PET-OMat-S (machine-learned potential) predicts that Ni substituting for Cu in SrYCuSeTe2 (space group Cmcm) (1 in 6) has a substitution energy of 0.5 eV.
r²SCAN predicts that Se substituting for P (site 1 of 4) in In2PAs (space group Cm) (1 in 8) has a substitution energy of 0.2 eV.
GGA-PBEsol predicts that vanadium incorporated on the lead sublattice in cubic calcium hexafluoroplumbate (space group #225) (sublattice concentration 1/4) has a substitution energy of -4.3 eV.
GGA-PBEsol gives lithium incorporated on the magnesium sublattice in orthorhombic MgO₆W₂ (space group #31) (sublattice concentration 1/4) a substitution energy of -0.3 eV.
GGA-PBEsol gives strontium incorporated on the potassium sublattice in rhombohedral Ag₃KRb₂Sb₂ (space group #166) (sublattice concentration 1/4) (remark: doubtful) a substitution energy of 0.3 eV.
r²SCAN predicts that platinum incorporated on the nickel sublattice in cubic CoCuNiTi (space group #216) (sublattice concentration 1/8) has a substitution energy of -0.8 eV.
PET-OMAD-S (machine-learned potential) gives phosphorus incorporated on the sulfur sublattice (site 1 of 2) in orthorhombic Cd₅S₃Se₂ (space group #71) (sublattice concentration 1/9) a substitution energy of 1.9 eV.
GGA-PBEsol gives gallium incorporated on the boron sublattice in tetragonal molybdenum iron boride (space group #127) (sublattice concentration 1/12) a substitution energy of 2.7 eV.
PET-OMat-S (machine-learned potential) predicts that Se substituting for P in Zn2PN3 (space group Cmc21) (1 in 6) has a substitution energy of 5.7 eV.
GGA-PBEsol gives aluminum incorporated on the indium sublattice in orthorhombic AgInSTe (space group #24) (sublattice concentration 1/8) a substitution energy of -0.7 eV.
PET-OMat-S (machine-learned potential) gives silver incorporated on the nickel sublattice (next to 12 Ni) in cubic CrNi₇ (space group #225) (sublattice concentration 1/28) a substitution energy of 1.0 eV.
N12 predicts that platinum incorporated on the cobalt sublattice (12-fold site) in tetragonal Co₉Si₂Y (space group #141) (sublattice concentration 1/18) (remark: doubtful: it includes the strain energy of another functional's geometry) has a substitution energy of -0.6 eV.
r2SCAN+D3(BJ)-ATM predicts that hydrogen incorporated on the fluorine sublattice (2-fold site) in monoclinic F₅SrY (space group #15) (sublattice concentration 1/20) (remark: doubtful: it includes the strain energy of another functional's geometry) has a substitution energy of 5.4 eV.
r2SCAN+rVV10 predicts that bismuth incorporated on the tellurium sublattice (site 3 of 4) in trigonal MoNb₂Se₂Te₄ (space group #156) (sublattice concentration 1/16) has a substitution energy of 1.0 eV.
r²SCAN gives silver incorporated on the silicon sublattice in C40 chromium disilicide (space group #180) (sublattice concentration 1/18) (remark: doubtful: a missing or small moment may come from starting with too little spin, or none) a substitution energy of 3.0 eV.
HSE gives germanium incorporated on the silicon sublattice in cubic Co₃Si (space group #225) (sublattice concentration 1/8) (remark: doubtful: the cell isn't fully relaxed) a substitution energy of -0.1 eV.
HSE predicts that copper incorporated on the beryllium sublattice in orthorhombic BeFr₂Se₂ (space group #72) (sublattice concentration 1/6) has a substitution energy of 1.5 eV.
r2SCAN+SOC predicts that yttrium incorporated on the strontium sublattice (8-fold site) in orthorhombic strontium hafnate (space group #63) (sublattice concentration 1/8) has a substitution energy of 1.7 eV.
GGA-PBEsol gives phosphorus incorporated on the sulfur sublattice in monoclinic S₂Sc₄Zn (space group #11) (sublattice concentration 1/8) a substitution energy of 1.0 eV.
PET-OMat-S (machine-learned potential) predicts that In substituting for Al (site 1 of 2) in Ga2AlP3 (space group P3m1) (1 in 8) has a substitution energy of 0.9 eV.
HSE predicts that arsenic incorporated on the platinum sublattice in trigonal In₃Pt₂ (space group #164) (sublattice concentration 1/12) (remark: doubtful: it includes the strain energy of another functional's geometry) has a substitution energy of 2.5 eV.
r2SCAN+rVV10 gives Pb substituting for Sn (3-fold site) in Sn3O4 (space group P21/c) (1 in 12) a substitution energy of 0.3 eV.
HSE predicts that nickel incorporated on the gallium sublattice (site 2 of 2) in monoclinic CdGa₄O₇ (space group #15) (sublattice concentration 1/8) (remark: doubtful: it includes the strain energy of another functional's geometry) has a substitution energy of 3.0 eV.
r²SCAN predicts that cobalt incorporated on the ruthenium sublattice in monoclinic La₄RuZn₂ (space group #12) (sublattice concentration 1/4) has a substitution energy of 1.1 eV.